compound	space group	theory	bulk modulus B_0 [GPa]
CuAu-ordered Ga0.5Al0.5As	P-4m2	r2SCAN+rVV10	76
HfTeSe	P3m1	r2SCAN+rVV10	31
Zr3Sc4O12	R3	DFT (r2SCAN)	199
Nb3SiTe6	Pnma	r2SCAN+rVV10	40
Sc4TeS2	R-3m	r2SCAN+rVV10	79
PbTeO3	P41	DFT (r2SCAN)	36
Ga2BaAs2O7	Pnma	DFT (r2SCAN)	33
NbO(PO4)	P4/n	DFT (r2SCAN)	60
BaWN3	P21/c	DFT (r2SCAN)	66
BeCr2O4	Pnma	r2SCAN+U	222
KTeF5	Pbcm	r2SCAN+rVV10	18
VBi3O7	P-1	r2SCAN+rVV10	45
OsCoS4	P2_1/c	DFT (r2SCAN)	148
SbSe	P-3m1	r2SCAN+rVV10	34
ordered Sr0.25Ca0.75HfO3	Pm	DFT (r2SCAN)	169
KTlS3	Cmc21	r2SCAN+rVV10	24
TbLiRb2Cl6	Fm-3m	DFT (r2SCAN)	24
ZrBa6S8	Fm-3m	DFT (r2SCAN)	43
Al4RhSr	Pmma	r2SCAN+rVV10	69
VYbO3	Pnma	DFT (r2SCAN)	198
Zn3Ta	Pm-3m	DFT (r2SCAN)	146
Y3RuCu2	P-3m1	DFT (r2SCAN)	88
Al2GaP3	Imm2	DFT (r2SCAN)	89
Cu2InBSe4	I-4	r2SCAN+rVV10	79